{"formula": "KBiHf2O6 (potassium bismuth hafnium oxide)", "sg": "P4/mmm", "xc": "DFT (PBE)", "heat of formation [eV/atom]": -2.57}
{"formula": "TaVGe2Si2", "sg": "Cm", "xc": "DFT (PBEsol)", "crystal density [g/cm^3]": 8.371, "average distance from each atom to its closest neighbor [Å]": 2.608, "lattice constant a [Å]": 8.760, "unit-cell edge length b [Å]": 3.245, "unit-cell edge length c [Å]": 6.510, "angle between the a and c axes of the conventional cell [°]": 111.7}
{"formula": "NaTlSb2Se4", "sg": "C2/m", "case": "-1% uniaxial strain along [001]", "xc": "DFT (PBEsol)", "remark": "doubtful", "computed direct band gap [eV]": 0.637}
{"formula": "Zr3WN4", "sg": "P-6m2", "xc": "PET-OMAD-S (machine-learned potential)", "frequency of the lowest Γ-point optical mode (negative values denote imaginary frequencies) [cm-1]": 87.87}
{"formula": "NaNbOH3", "sg": "P-1", "xc": "hybrid DFT (HSE06)", "computed energy band gap [eV]": 0.00}
{"formula": "NaLiCu2Se2 (sodium lithium copper selenide)", "sg": "P4mm", "case": "+3% uniaxial strain along [001]", "xc": "DFT (PBEsol)", "frequency of the lowest Γ-point optical mode (negative values denote imaginary frequencies) [cm-1]": 66.35}
{"formula": "Mn3Co3GaPb intermetallic", "sg": "P4mm", "xc": "SevenNet-l3i5 (machine-learned potential)", "elastic stiffness coefficient c44 [GPa]": 97.49}
{"formula": "In3AsSb2", "sg": "Imm2", "case": "+0.75% biaxial strain in the (001) plane", "xc": "DFT (PBEsol)", "atomic volume [A^3/atom]": 32.6}
{"formula": "InGaAl2N4 (indium gallium aluminum nitride)", "sg": "Pm", "xc": "optB88-vdW", "electron effective mass [m_0]": 0.21}
{"formula": "CuSi4 (copper silicide)", "sg": "Ccce", "xc": "PET-OMAD-S (machine-learned potential)", "heat of formation [eV/atom]": 0.18}
{"formula": "SiGe7", "sg": "Pmm2", "case": "+2.25% shear strain between [100] and [010]", "xc": "DFT (PBE)", "frequency of the lowest Γ-point optical mode (negative values denote imaginary frequencies) [cm-1]": 72.39}
{"formula": "AgCu2Sn intermetallic", "sg": "P-6m2", "xc": "DFT (r2SCAN)", "lattice constant a [Å]": 4.117, "unit-cell edge length c [Å]": 4.843, "crystal density [g/cm^3]": 8.260, "average distance from each atom to its closest neighbor [Å]": 2.542}
{"formula": "CuPt-ordered Ga2PAs", "sg": "R3m", "xc": "r²SCAN+D4", "frequency of the lowest Γ-point optical mode (negative values denote imaginary frequencies) [cm-1]": 72.89}
{"formula": "MgInS2I", "sg": "P2/m", "xc": "HSE06@PBE", "computed energy band gap [eV]": 1.78}
{"formula": "CrAu4 intermetallic", "sg": "I4/m", "case": "spins alternating (001) planes", "xc": "DFT (PBE)", "magnetic moment [μB/atom]": 0.00}
{"formula": "K2AuGaH6 (potassium gold gallium hydride)", "sg": "Fm-3m", "case": "at 3 GPa", "xc": "DFT (PBEsol)", "atomic volume [A^3/atom]": 11.1}